NaPtAsS2 [Pca2_1, No. 29] | r²SCAN | density-of-states mass of the electrons 1.19 mₑ | density-of-states mass of the holes 4.96 mₑ | mean hole mass in r2SCAN 3.29 mₑ | electrons' least distance to the next band, among the states near their edge 0.28 eV | electron mass in the lightest direction 0.34 mₑ | electron mass in the heaviest direction 0.90 mₑ
Cu3MgCdIn3Si4S16 [P-4, No. 81] | r²SCAN | shear modulus 21 GPa | Young's modulus 55 GPa